formula & symmetry & system & theory & remark & result & experiment \\
\hline
Ag$_2$Au$_7$Sn$_3$ & P3m1 & - & PBE+D3(BJ) & doubtful: it includes the strain energy of another functional's geometry & ΔE$_f$ -0.07 eV per atom & - \\
W2MoO9 & P-3m1 & -1.5% uniaxial strain along [0001] & r²SCAN & - & V/N 13.7 Å³/atom & - \\
In$_3$PSb$_2$ & I4/mmm & ε_[001] = +1.6%, uniaxial & PET-OMAD-S (machine-learned potential) & - & V/N 25.4 Å³/atom & - \\
CsPbCl$_2$Br perovskite & P4/mmm & ε_[100] = -2%, uniaxial & GGA-PBE & without LO-TO splitting & maximum zone-center phonon frequency (no LO-TO splitting) 134 cm^-1 & - \\
ordered Sr$_{0.5}$Ca$_{0.5}$F$_2$ & P4/nmm & - & vdW-DF-cx & without LO-TO splitting & maximum zone-center phonon frequency (no LO-TO splitting) 409 cm^-1 & - \\
MgCdZnS$_3$ & P3m1 & -1.2% biaxial strain parallel to (0001) & GGA-PBE & - & lattice strain Δd/d$_0$ of the (0001) planes 0.864 % & - \\
ZrGeCl$_6$ & P-31m & - & optB88-vdW & - & lowest optical phonon frequency at Γ (imaginary shown as negative) -74.90 cm^-1 & - \\
titanium dioxide & Pnma & - & GGA-PBEsol & - & lowest optical phonon frequency at Γ (imaginary shown as negative) 25.12 cm^-1; ε$_∞$ (isotropic average) 4.351; directionally averaged long-wavelength refractive index 2.086 & TiO2 (phase not stated): refractive index 2.9 (at 488 nm, 298 K); TiO2 (rutile, P42/mnm): electronic permittivity 7.37 (weighted mean over directions) \\